According to PET-MAD-S 1.6+D3(BJ) (machine-learned potential), Ba3Sc4O9 (R-3) (under biaxial strain of -3% in the (0001) plane, other dimensions fixed) has an E_strain of 28.18 meV/atom and an average of the two in-plane principal stresses (tension taken as positive) of -10.85 GPa.
According to HSEsol, CrV3P4 (Pm) (under biaxial strain of -2% in the (001) plane) has an E_strain of 11.09 meV/atom and an average of the two in-plane principal stresses (tension taken as positive) of -7.512 GPa.
At the PET-OMat-S (machine-learned potential) level, fluorite-type PtSn2 (under biaxial strain of +1.5% in the (111) plane) shows an E_strain of 0.552 meV/atom and an average of the two in-plane principal stresses (tension taken as positive) of 0.470 GPa.
According to Stillinger-Weber (force field), ordered Cd0.4Zn0.6Se (I-4m2) (under biaxial strain of +3.6% in the (001) plane) has an E_strain of 19.76 meV/atom and an average of the two in-plane principal stresses (tension taken as positive) of 3.435 GPa.
According to PET-OMat-S (machine-learned potential), HfFePd6 (P4/mmm) (under biaxial strain of -2.4% in the (001) plane, other dimensions fixed) has an E_strain of 22.77 meV/atom and an average of the two in-plane principal stresses (tension taken as positive) of -10.55 GPa.
According to MACE-MPA-0 (machine-learned potential), CsCoCl3 (P6_3/mmc) (under biaxial strain of +1.5% in the (0001) plane) has an E_strain of 1.092 meV/atom and an average of the two in-plane principal stresses (tension taken as positive) of 0.392 GPa.
According to rigid-ion Morse (force field), B1 ZnO (+1.5% axial strain along [001] at fixed cross-section) has an E_strain of 1.906 meV/atom and a longitudinal stress in uniaxial tension (+) or compression (−) of 4.315 GPa.
At the non-SCC DFTB+LJ (tight binding) level, Mo3S4 (R-3) (+1.5% shear, axes [11-20] and [0001]) (remark: doubtful: it relaxed to a cell whose proportions differ from the given one's by over 8%) shows an E_strain of 1.419 meV/atom and a τ of 1.391 GPa.
According to MACE-MPA-0 (machine-learned potential), MgTiAg4 (Cmmm) (+1.5% axial strain along [100] at fixed cross-section) has an E_strain of 2.117 meV/atom and a longitudinal stress in uniaxial tension (+) or compression (−) of 2.496 GPa.
At the r2SCAN meta-GGA level, Ruddlesden–Popper Sr3Ti2O7 (under biaxial strain of +1.5% in the (100) plane) shows an E_strain of 5.238 meV/atom and an average of the two in-plane principal stresses (tension taken as positive) of 4.465 GPa.
According to GGA-PBEsol, Sr2CuO2I (R-3m) (under biaxial strain of -1.6% in the (0001) plane) has an E_strain of 4.170 meV/atom and an average of the two in-plane principal stresses (tension taken as positive) of -1.677 GPa.
At the CHGNet 0.3.0 (machine-learned potential) level, Nb3MoN4 (P-6m2) (+1% biaxial strain in the (0001) plane) shows an E_strain of 1.386 meV/atom and an average of the two in-plane principal stresses (tension taken as positive) of 2.179 GPa.
At the vdW-DF2 level, CaSbO3 (R-3) (+3% shear strain between [11-20] and [0001]) shows an E_strain of 1.879 meV/atom and a τ of 1.292 GPa.
At the rVV10 level, ordered Hf0.25Zr0.75Se3 (Cm) (-1.5% [010] uniaxial strain) shows an E_strain of 2.002 meV/atom and a longitudinal stress in uniaxial tension (+) or compression (−) of -1.740 GPa.
According to r2SCAN+D3(BJ), Hf2S3Te (C2/m) (+2% uniaxial strain along [010], other dimensions held) has an E_strain of 3.618 meV/atom and a longitudinal stress in uniaxial tension (+) or compression (−) of 2.486 GPa.
According to GGA-PBEsol, ordered In0.25Al0.75Sb0.5As0.5 (R3m) (under biaxial strain of -1.5% in the (0001) plane) has an E_strain of 4.665 meV/atom and an average of the two in-plane principal stresses (tension taken as positive) of -1.834 GPa.